La6In2C [Fm-3m]
functional: DFT (r2SCAN)
net magnetic moment μ: 0.0 Bohr magnetons per atom